DFT results

At the HSE06 level, SrPdSn2Si (I4mm) shows a C33 of 108.4 GPa, a C44 of 37.77 GPa, a polycrystalline Poisson's ratio ν (Hill average) of 0.306, a vL (polycrystal) of 4.194 km s⁻¹, an isotropic aggregate VS of 2.216 km s⁻¹ and an elastic-constant Debye temperature TD of 258.1 K.